r2SCAN meta-GGA gives NaOH (space group Cmcm) an energy above competing phases of -135 meV/atom.
DFT (PBEsol) predicts that intermetallic Li<sub>4</sub>Ag<sub>2</sub>In (space group Fmm2) has an energy of formation of -0.18 eV/atom.
PBEsol+DMFT at 1200 K with a fixed double counting gives C14 FeBe2 (space group P63/mmc) (double counting: fixed, kelvin: 1200) a magnetic ions' share of the states at the poorer edge of the gap by DMFT, taken as 0 if there is no gap or a wide band sets it of 0.0 %.
r²SCAN+rVV10 gives the potassium manganese cadmium phosphide K<sub>2</sub>Mn<sub>3</sub>Cd<sub>5</sub>P<sub>6</sub> (space group R3m) a theoretical least direct gap of 0.35 eV.